With r²SCAN-D4/SMD//B3LYP-D4, we obtain for F⁻-induced cleavage of the Si-C bond of SiF3-C6H5 in water (cluster model of an as-deposited or plasma-treated low-k film) (extra explicit waters: 3, etchant: 1 M, mechanism: associative) (remark: this method missed its lab check) a maximum Gibbs energy rise from the reactants or any minimum to a later transition state at 25 °C of 98.3 kJ mol⁻¹ and a log10 of the pseudo-first-order Eyring rate constant per bond in s⁻¹ at 25 °C and 1 mol/L etchant of -4.4.

Calculations on a lone Zn adatom at a B-type step edge on the Zn(0001) surface with transition-state theory on r²SCAN+rVV10 (remark: this method missed its lab check on barriers) yield a jump rate per path parallel to the step at its foot, 25 °C of 5.1e+07 s⁻¹, a jump rate per path parallel to the step at its foot, 100 °C of 4.5e+08 s⁻¹, a jump rate per path parallel to the step at its foot, 250 °C of 5.3e+09 s⁻¹ and a jump rate per path parallel to the step at its foot, 400 °C of 2.1e+10 s⁻¹.

With ωB97X-D3(BJ), we obtain for the gas-phase ligand exchange AlH2(C2H5) + BH3 → AlH3 + BH2CH2CH3 a length of the new aluminum–hydrogen bond in the first reaction product of 1.59 Å, a BO_Mayer(Al–H) of the new bond in product 1 of 0.95, a Hirshfeld partial charge on the Al atom of the first product of 0.49 e, a B–C internuclear separation for the new bond in the second-listed product of 1.56 Å, a Mayer bond order (MBO) of the newly formed B–C bond in the second product of 1.10 and a charge on the boron centre in the second product by Hirshfeld partitioning of 0.17 e.

Calculations on the Ir monomer at an A step (square microfacet) on Hf(0001) with RPBE (remark: the program warned about an electronic state; the slab's magnetism may be an artefact) yield an energy change for attachment to the step from the lower terrace, relative to the terrace site of -0.644 eV.

Calculations on a Ga atom (with a share of the trapped electrons; neighbours O at 1.85, 1.87 and 2.02 Å; nearest metal Ga at 2.55 Å; 1.7 Å from the defect) at an O vacancy (charge 0; the missing O was bonded to 2 Ga and 1 Zn; nearest metals Ga at 1.5 Å, Ga at 1.7 Å, Ga at 3.5 Å, Ga at 3.6 Å and Zn at 3.6 Å) in gallium zinc oxide (amorphous, 1 Ga per 1 Zn) with HSE06 ΔSCF on r²SCAN geometries (remark: not checked against measurements; a learned potential made the glass; includes a lasting rearrangement of the glass) yield a Ga 2p core-level binding energy shift relative to the Ga average in the defect-free film of 0.12 eV.

With HSE06 on r²SCAN geometries, we obtain for an In atom (bonded to 5 O; 3.98 Å from the defect) at interstitial H (charge +1; as a hydroxyl; nearest metals In at 2.5 Å, In at 2.7 Å, In at 2.9 Å, In at 3.0 Å and In at 3.1 Å) in indium gallium oxide (amorphous, 3 In per 1 Ga) (remark: such values missed their lab check, which had only other elements; a learned potential made the glass; the sign means little, as η is near 1) a C_Q(¹¹⁵In) of -190 MHz.

Calculations on the reaction NbCl5* + H* → NbCl4* + HCl* on Si-terminated NbSi2(10-12) precovered with 9.8 H per nm² (1.53 nm² cell) with RPBE//rev-vdW-DF2 (remark: the surface itself rearranges; the layer rearranges into a higher form than its reference, and a lower one may exist) yield a transition-state energy relative to the separately adsorbed reactants of 1.57 eV and an ETS(covered) − ETS(clean), both relative to the gas phase of 0.97 eV.

Calculations on H-passivated 4H-SiC(000-1), one H per surface C, after H→F exchange of 1.0 atoms per nm² (0.98 nm^2 surface supercell) with HSE06//r²SCAN+rVV10 (remark: on the hexagonally stacked one of this polytype's two terraces; r2SCAN+rVV10 missed its lab check on level shifts) yield a vacuum-level shift ΔE_vac from the unmodified surface, with the slab-interior potential as reference of 0.43 eV.

Calculations on one impact of a neutral 50 eV Ar atom on bare W(110) (incident at 75° from the normal, on a line that passes 1.83 Å from W at the top and 1.43 Å from W at the top, slab at 0 K, depths below the host's highest atom, negative above it) with r²SCAN molecular dynamics (remark: one trajectory, not a mean) yield a kinetic energy of the projectile at t = 0.8 fs of 50.02 eV, a kinetic energy of the projectile at t = 5 fs of 49.99 eV, a kinetic energy of the projectile at t = 9.2 fs of 49.99 eV, a kinetic energy of the projectile at t = 13.4 fs of 49.95 eV, a kinetic energy of the projectile at t = 17.6 fs of 49.94 eV and a kinetic energy of the projectile at t = 21.8 fs of 49.92 eV.

Calculations on Ru migration by the vacancy mechanism in RhSi [Pnma] (on Rh's site, paired with a vacancy of Rh, axes b < a < c, rich limits set by the pure elements or spontaneous vacancies, ignoring other compounds) with optB86b-vdW on r²SCAN geometries (remark: the same calculation in r2SCAN missed its lab check; diffusion in real samples may be far faster) yield a Q with thermal equilibrium vacancies (Rh-rich limit) of 5.41 eV and a Q with thermal equilibrium vacancies (Si-rich limit) of 3.84 eV.

With r2SCAN, we obtain for lanthanum interstitial in amorphous Ru46W28N26 (largest-void insertion with ionic relaxation, mean of the per-site values) (remark: this method missed its lab check; a learned potential made the glass; an estimate, as the glass settled further at some sites; a lower path may be missing; single hops understate the barrier to diffusion) a solution energy at the saddle point of the lowest-barrier hop, relative to bulk La of 1.14 eV.

Calculations on the band of the twist of CH2 bonded to C and N (mixed with the rock of CH3 bonded to C; wag of CH2 bonded to C and N; 6 modes per cell) at the reacting site after the step O-H* + Hf(NEt2)4 → O-Hf(NEt2)3* + HNEt2 on α-cristobalite SiO2(101) with 4.9 single silanols per nm² (1.6 nm² cell) with r²SCAN+rVV10 (remark: such values missed their lab check in r2SCAN+rVV10; the product may have lower forms) yield an ω_harm (intensity-weighted mean) of 1321 cm^-1.